{"compound": "bare In0.5Ga0.5As(110) surface", "system": "recoil ejection of Ga from the surface, θ = 25° from the outward normal, φ random over open azimuths, Ga with 3 Ga-As surface bonds sitting 0.84 Å beneath the highest atom, ER = 7.027 eV, 1.46 nm² cell, T = 0 K, one trajectory", "method": "r2SCAN molecular dynamics", "force pulling the Ga back (at 119.77 fs) [eV/Å]": 0.84, "force pulling the Ga back (at 145.83 fs) [eV/Å]": 0.72, "force pulling the Ga back (at 173.98 fs) [eV/Å]": 0.42, "force pulling the Ga back (at 207.86 fs) [eV/Å]": 0.27}